Q: What does r²SCAN+rVV10 give for Ag2S3 [Fdd2]?
A: The mean net atomic charge of Ag from Bader analysis is 0.41 e and the mean net atomic charge of S from Bader analysis is -0.27 e.

Q: What does r2SCAN meta-GGA give for Ti3C2N [Immm]?
A: The mean net atomic charge of Ti from Bader analysis is 1.83 e, the mean net atomic charge of C from Bader analysis is -1.87 e and the mean net atomic charge of N from Bader analysis is -1.75 e.

Q: What does r2SCAN meta-GGA give for HfZrO [P21/c]?
A: The mean net atomic charge of Hf from Bader analysis is 0.62 e, the mean net atomic charge of Zr from Bader analysis is 0.87 e and the mean net atomic charge of O from Bader analysis is -1.49 e.

Q: What does r2SCAN meta-GGA give for Y2Cu7Ga3 [P2/m]?
A: The mean net atomic charge of Y from Bader analysis is 1.71 e, the mean net atomic charge of Cu from Bader analysis is -0.39 e and the mean net atomic charge of Ga from Bader analysis is -0.24 e.

Task: estimate the r2SCAN meta-GGA result for ilmenite-type lithium metaarsenate.
Answer: mean net atomic charge of Li from Bader analysis 0.91 e, mean net atomic charge of As from Bader analysis 2.87 e and mean net atomic charge of O from Bader analysis -1.26 e

Q: What does r2SCAN meta-GGA give for Zr5Ni2Ir [I4/mcm]?
A: The mean net atomic charge of Zr from Bader analysis is 1.24 e, the mean net atomic charge of Ni from Bader analysis is -1.61 e and the mean net atomic charge of Ir from Bader analysis is -2.99 e.

Q: What does r2SCAN meta-GGA give for La3RhSi3 [C2/m]?
A: The mean net atomic charge of La from Bader analysis is 1.30 e, the mean net atomic charge of Rh from Bader analysis is -1.35 e and the mean net atomic charge of Si from Bader analysis is -0.85 e.

Q: What does r²SCAN+rVV10 give for Rb2TcI5Br [I4mm]?
A: The mean net atomic charge of Rb from Bader analysis is 0.86 e, the mean net atomic charge of Tc from Bader analysis is 1.10 e, the mean net atomic charge of I from Bader analysis is -0.45 e and the mean net atomic charge of Br from Bader analysis is -0.55 e.

Task: estimate the r2SCAN meta-GGA result for BiPaSi2O8 [I-4m2].
Answer: mean net atomic charge of Bi from Bader analysis 2.16 e, mean net atomic charge of Pa from Bader analysis 3.12 e, mean net atomic charge of Si from Bader analysis 3.31 e and mean net atomic charge of O from Bader analysis -1.49 e

Task: estimate the r2SCAN meta-GGA result for Cr2CoPd9 [P4/mmm].
Answer: mean net atomic charge of Cr from Bader analysis 1.02 e, mean net atomic charge of Co from Bader analysis 0.58 e and mean net atomic charge of Pd from Bader analysis -0.29 e

Q: What does r2SCAN meta-GGA give for Na2LiAs2 [C2/m]?
A: The mean net atomic charge of Na from Bader analysis is 0.82 e, the mean net atomic charge of Li from Bader analysis is 0.86 e and the mean net atomic charge of As from Bader analysis is -1.25 e.

Task: estimate the r2SCAN meta-GGA result for Mn3Pd3Au2 [Pmmm].
Answer: mean net atomic charge of Mn from Bader analysis 0.89 e, mean net atomic charge of Pd from Bader analysis -0.40 e and mean net atomic charge of Au from Bader analysis -0.73 e

Q: What does r2SCAN meta-GGA give for Zr2NiSi [P21/m]?
A: The mean net atomic charge of Zr from Bader analysis is 1.47 e, the mean net atomic charge of Ni from Bader analysis is -1.52 e and the mean net atomic charge of Si from Bader analysis is -1.42 e.

Task: estimate the r²SCAN+rVV10 result for RhSeBr [C2/m].
Answer: mean net atomic charge of Rh from Bader analysis 0.42 e, mean net atomic charge of Se from Bader analysis -0.06 e and mean net atomic charge of Br from Bader analysis -0.37 e

Task: estimate the r²SCAN+U result for SrCrO(AsO4) [C2/c].
Answer: mean net atomic charge of Sr from Bader analysis 1.66 e, mean net atomic charge of Cr from Bader analysis 1.92 e, mean net atomic charge of As from Bader analysis 2.81 e and mean net atomic charge of O from Bader analysis -1.28 e

Task: estimate the r2SCAN meta-GGA result for Th2Ge [I4/mcm].
Answer: mean net atomic charge of Th from Bader analysis 0.74 e and mean net atomic charge of Ge from Bader analysis -1.47 e

Task: estimate the r2SCAN meta-GGA result for Ni2In-type barium fluoride.
Answer: mean net atomic charge of Ba from Bader analysis 1.71 e and mean net atomic charge of F from Bader analysis -0.85 e

Q: What does r2SCAN meta-GGA give for AgAu2Zn4 [P21/m]?
A: The mean net atomic charge of Ag from Bader analysis is 0.01 e, the mean net atomic charge of Au from Bader analysis is -0.62 e and the mean net atomic charge of Zn from Bader analysis is 0.31 e.

Task: estimate the r2SCAN meta-GGA result for Y3In5 [Cmcm].
Answer: mean net atomic charge of Y from Bader analysis 1.52 e and mean net atomic charge of In from Bader analysis -0.91 e

Task: estimate the r²SCAN+rVV10 result for Nd3Bi7 [Immm].
Answer: mean net atomic charge of Nd from Bader analysis 1.45 e and mean net atomic charge of Bi from Bader analysis -0.62 e

Task: estimate the r2SCAN meta-GGA result for Ti4Cr2In3C3 [C2/c].
Answer: mean net atomic charge of Ti from Bader analysis 1.50 e, mean net atomic charge of Cr from Bader analysis 0.89 e, mean net atomic charge of In from Bader analysis -0.65 e and mean net atomic charge of C from Bader analysis -1.94 e

Q: What does r2SCAN meta-GGA give for Ac6WO12 [R-3]?
A: The mean net atomic charge of Ac from Bader analysis is 2.26 e, the mean net atomic charge of W from Bader analysis is 3.13 e and the mean net atomic charge of O from Bader analysis is -1.39 e.

Task: estimate the r²SCAN+U result for Li2MnNpO6 [P1].
Answer: mean net atomic charge of Li from Bader analysis 0.90 e, mean net atomic charge of Mn from Bader analysis 1.87 e, mean net atomic charge of Np from Bader analysis 2.95 e and mean net atomic charge of O from Bader analysis -1.11 e

Q: What does r2SCAN meta-GGA give for Sr2Pt3O8 [R-3m]?
A: The mean net atomic charge of Sr from Bader analysis is 1.64 e, the mean net atomic charge of Pt from Bader analysis is 1.57 e and the mean net atomic charge of O from Bader analysis is -1.00 e.

Task: estimate the r2SCAN meta-GGA result for LaAg2PuO2Se2 [P4mm].
Answer: mean net atomic charge of Ag from Bader analysis 0.25 e, mean net atomic charge of La from Bader analysis 2.05 e, mean net atomic charge of Pu from Bader analysis 2.03 e, mean net atomic charge of O from Bader analysis -1.33 e and mean net atomic charge of Se from Bader analysis -0.95 e

Task: estimate the r2SCAN meta-GGA result for gunningite (ZnSO4·H2O).
Answer: mean net atomic charge of Zn from Bader analysis 1.48 e, mean net atomic charge of H from Bader analysis 0.66 e, mean net atomic charge of S from Bader analysis 4.10 e and mean net atomic charge of O from Bader analysis -1.38 e

Task: estimate the r2SCAN meta-GGA result for BaMg3Pt2 [C2/m].
Answer: mean net atomic charge of Ba from Bader analysis 1.22 e, mean net atomic charge of Mg from Bader analysis 1.45 e and mean net atomic charge of Pt from Bader analysis -2.79 e

Task: estimate the r²SCAN+rVV10 result for Ag2MgBr4 [I-42m].
Answer: mean net atomic charge of Ag from Bader analysis 0.48 e, mean net atomic charge of Mg from Bader analysis 1.69 e and mean net atomic charge of Br from Bader analysis -0.66 e

Task: estimate the r²SCAN+rVV10 result for Ag2Au3S3 [C2].
Answer: mean net atomic charge of Ag from Bader analysis 0.48 e, mean net atomic charge of Au from Bader analysis 0.13 e and mean net atomic charge of S from Bader analysis -0.44 e

Q: What does r2SCAN meta-GGA give for Cr3Ir5 [I4/mmm]?
A: The mean net atomic charge of Cr from Bader analysis is 1.00 e and the mean net atomic charge of Ir from Bader analysis is -0.60 e.

Task: estimate the r2SCAN meta-GGA result for AcTiTaO6 [C2].
Answer: mean net atomic charge of Ac from Bader analysis 2.42 e, mean net atomic charge of Ti from Bader analysis 2.34 e, mean net atomic charge of Ta from Bader analysis 2.99 e and mean net atomic charge of O from Bader analysis -1.29 e

Q: What does r2SCAN meta-GGA give for EuVO4 [I41/amd]?
A: The mean net atomic charge of Eu from Bader analysis is 2.21 e, the mean net atomic charge of V from Bader analysis is 2.26 e and the mean net atomic charge of O from Bader analysis is -1.12 e.